Computed values

Calculations on 2H-CuAlO$_{2}$ ((0001) biaxial strain, ε = -1.2%) with r²SCAN yield an E$_{strained}$ − E$_{unstrained}$ of 3.415 meV atom⁻¹ and an average of the two in-plane principal stresses (tension taken as positive) of -4.727 GPa.